Calculated properties

bare Ru(0001), tricarbonyl(trimethylenemethane)ruthenium adsorbed on a full inhibitor layer of (dimethylamino)dimethyl(octyl)silane (bound by SiMe2(nOct)(NMe2) → SiC12H28N* + ½ H2; 1.9 per nm²), less one molecule per cell,, 1.57 nm² cell | r2SCAN+rVV10 (remark: not checked against measurements; it binds more strongly between the inhibitors; the reference layer relaxed to a lower form) | energy of molecular adsorption, with negative values meaning bound -0.50 eV
clean Cu(111) surface, RuO4 adsorbed on a full inhibitor layer of isopropanol (bound by iPrOH → C3H7O* + ½ H2; 3.4 per nm²), less one molecule per cell,, surface cell area 1.48 nm² | r2SCAN+rVV10 (remark: not checked against measurements; the inhibitors move aside, over an unknown barrier) | energy of molecular adsorption, with negative values meaning bound -3.75 eV
bare TiN(100), bis(ethylcyclopentadienyl)ruthenium adsorbed on a full inhibitor layer of ethanethiol (bound by EtSH → C2H5S* + ½ H2; 5.0 per nm²), 1.78 nm² cell | optB88-vdW//r2SCAN+rVV10 (remark: not checked against measurements) | energy of molecular adsorption, with negative values meaning bound -0.80 eV
amorphous HfO2 surface bearing 6.7 OH groups per nm², HfCl4 adsorbed on a full inhibitor layer of FC6H4NH2 (bound by FC6H4NH2 + OH* → C6H5NF* + H2O; 3.3 per nm²), surface cell area 1.19 nm² | r2SCAN+rVV10 (remark: not checked against measurements; it binds more strongly between the inhibitors; one patch of a glass that a learned potential made) | energy of molecular adsorption, with negative values meaning bound -0.76 eV